When the (0 0 1) face of Fe₂CoNi (space group No. 63) (6.1 Å slab) is calculated with DFT-PBEsol, the mean NN distance is 2.380 Å, the film thickness measured between the outermost atomic centers is 4.132 Å and the shortest interatomic contact is 2.314 Å.

We ran DFT-PBEsol on the (100) surface of FeMoSi2 (space group P21) (9.3 Å film) and found that its mean NN distance is 2.343 Å, its film thickness measured between the outermost atomic centers is 8.142 Å and its shortest interatomic contact is 2.253 Å.

We ran DFT (LDA) on the (10-10) surface of CoAgSb2 (space group P-3m1) (3.5 Å film) and found that its mean NN distance is 2.531 Å, its film thickness measured between the outermost atomic centers is 2.021 Å and its shortest interatomic contact is 2.471 Å.

We ran DFT-PBE on the (0 1 0) face of Na₂Te (space group No. 62) (4.8 Å slab) and found that its mean NN distance is 3.008 Å, its film thickness measured between the outermost atomic centers is 2.847 Å and its shortest interatomic contact is 3.004 Å.

When the (1 0 0) face of LaZnSbO (space group No. 129) (6.3 Å slab) is calculated with DFT (r2SCAN), the mean NN distance is 2.459 Å, the film thickness measured between the outermost atomic centers is 4.788 Å and the shortest interatomic contact is 2.248 Å.

We ran DFT (r2SCAN) on the (010) surface of HfTaNbC3 (space group Imm2) (9.0 Å film) and found that its mean NN distance is 2.168 Å, its film thickness measured between the outermost atomic centers is 6.822 Å and its shortest interatomic contact is 2.057 Å.

When the (101̄0) face of Si₂CGe (space group No. 186) (14.7 Å slab) is calculated with DFT-PBEsol, the mean NN distance is 2.024 Å, the film thickness measured between the outermost atomic centers is 15.17 Å and the shortest interatomic contact is 1.828 Å.

When the (110) surface of Fe2CoNiB2 (space group Fmm2) (3.6 Å film) is calculated with DFT-PBE, the mean NN distance is 1.966 Å, the film thickness measured between the outermost atomic centers is 2.520 Å and the shortest interatomic contact is 1.812 Å.

We ran DFT-PBEsol on the (1 1 0) face of TeSe (space group No. 123) (11.6 Å slab) and found that its mean NN distance is 2.860 Å, its film thickness measured between the outermost atomic centers is 8.919 Å and its shortest interatomic contact is 2.818 Å.

We ran DFT-PBEsol on the (0 1 0) face of MnP-type PdGe (5.4 Å slab) and found that its mean NN distance is 2.454 Å, its film thickness measured between the outermost atomic centers is 3.401 Å and its shortest interatomic contact is 2.450 Å.

We ran DFT-PBE on the (0 1 0) face of LaTiSi₂ (space group No. 26) (18.9 Å slab) and found that its mean NN distance is 2.618 Å, its film thickness measured between the outermost atomic centers is 17.26 Å and its shortest interatomic contact is 2.387 Å.

We ran DFT-PBEsol on the (010) surface of InGaSb2 (space group Cm) (11.4 Å film) and found that its mean NN distance is 2.873 Å, its film thickness measured between the outermost atomic centers is 9.419 Å and its shortest interatomic contact is 2.811 Å.

When the (112̄0) face of Cu₂InGaO₄ (space group No. 164) (4.8 Å slab) is calculated with DFT-PBE, the mean NN distance is 1.884 Å, the film thickness measured between the outermost atomic centers is 3.363 Å and the shortest interatomic contact is 1.823 Å.

When the (112̄0) face of FePtNi (space group No. 156) (6.7 Å slab) is calculated with DFT-PBE, the mean NN distance is 2.464 Å, the film thickness measured between the outermost atomic centers is 5.366 Å and the shortest interatomic contact is 2.378 Å.

We ran DFT-PBE on the (101̄0) face of SnSiC₂ (space group No. 186) (11.6 Å slab) and found that its mean NN distance is 1.940 Å, its film thickness measured between the outermost atomic centers is 10.67 Å and its shortest interatomic contact is 1.740 Å.

When a (001) surface slab of Al (approx. thickness 10 Å, In instead of the outermost Al) is calculated with DFT-PBEsol, the mean NN distance is 2.817 Å, the separation of the outermost nuclei along the surface normal is 8.716 Å and the first-neighbor distance from a substitutional site to the film's host atoms is 3.131 Å.

We ran DFT-PBEsol on the (11-20) surface of CdHgSTe (space group R3m) (8.7 Å film) and found that its mean NN distance is 2.557 Å, its film thickness measured between the outermost atomic centers is 7.498 Å and its shortest interatomic contact is 2.475 Å.

When a sheet of TiFeI6 (space group R3) (1 layer) is calculated with rVV10, the mean NN distance is 2.792 Å, the separation of the outermost nuclei along the surface normal is 3.244 Å and the a-axis length is 6.988 Å.

We ran DFT-PBEsol on the (001) surface of HfZrO4 (space group P21) (5.2 Å film) and found that its mean NN distance is 1.976 Å, its film thickness measured between the outermost atomic centers is 4.541 Å and its shortest interatomic contact is 1.917 Å.

We ran DFT-PBE on a (110) film of CoAl (about 10 Å thick, with Ti for the outermost Al) and found that its mean NN distance is 2.450 Å, its separation of the outermost nuclei along the surface normal is 8.385 Å and its first-neighbor distance from a substitutional site to the film's host atoms is 2.479 Å.

When the (001) surface of Nb2HfO6 (space group P42/mnm) (4.5 Å film) is calculated with DFT-PBEsol, the mean NN distance is 1.927 Å, the film thickness measured between the outermost atomic centers is 2.926 Å and the shortest interatomic contact is 1.909 Å.

We ran DFT-PBEsol on the (112̄0) face of rhombohedral Al₄C₃ (space group No. 166) (8.3 Å slab) and found that its mean NN distance is 1.958 Å, its film thickness measured between the outermost atomic centers is 6.879 Å and its shortest interatomic contact is 1.921 Å.

We ran DFT-PBE on the (0 1 0) face of TiNbSi₂ (space group No. 71) (4.5 Å slab) and found that its mean NN distance is 2.592 Å, its film thickness measured between the outermost atomic centers is 2.132 Å and its shortest interatomic contact is 2.585 Å.

We ran DFT-PBEsol on the (112̄0) face of MgZnO₂ (space group No. 156) (8.2 Å slab) and found that its mean NN distance is 1.925 Å, its film thickness measured between the outermost atomic centers is 6.580 Å and its shortest interatomic contact is 1.868 Å.